First-principles data

Within r²SCAN, the (010) surface plane of orthorhombic Mg5Rh6Bi (Cmmm) (6.6 Å film) is found to have a work function of 4.33 eV.
A (100) film of VRhAs (about 12 Å thick) was studied in optB88-vdW (remark: doubtful), where its work function equals 3.94 eV.
Within LDA, the (10-11) surface plane of trigonal PtAg (P-3m1) (9.3 Å film) is found to have a work function of 4.95 eV.
Within optPBE-vdW, the (110) surface of V5Mo4 (I4/mmm) (12.9 Å film) is found to have a work function of 4.79 eV.
The (110) surface plane of cubic YScAuAg (F-43m) (7.4 Å film) was studied in HISS, where its work function equals 3.41 eV.
The (11-20) surface plane of rhombohedral LaFe2Si (R-3m) (4.0 Å film) was studied in GGA-PBEsol, where its work function equals 3.80 eV.
The (100) surface plane of tetragonal ScPd2Cu (I4/mmm) (10.1 Å film) was studied in HSEsol, where its work function equals 3.84 eV.
Chromium-site manganese in a sheet of CrPS3Te (1 in 6) was studied in LDA, where its work function equals 5.28 eV.